crystal, space group, case, theory, computed band gap [eV]
rhombohedral Ca₂Pd₆Si, "R-3m, rhombohedral", "(0001) facet, 5.0 Å film", HISS, 0.00
YPt2GaGe, P4/nmm, "(100) surface, 4.1 Å film", HSE06, 0.00
cubic NiSSe, "P2₁3, cubic", "(001) facet, 11.3 Å film", LDA, 0.00
monoclinic Ag₅Pd₂, "C2/c, monoclinic", "(001) facet, 7.3 Å film", HSE06, 0.00